Simulation summary

We ran DFT (LDA) on w-ZnO:Mg with Mg at 50% of cation sites ((0001) growth plane, 0% biaxial strain, disorder represented by a single quasi-random Zn24Mg24O48 supercell) (remark: not checked against measurements) and found that its electromechanical coupling kt² is 15.5 %.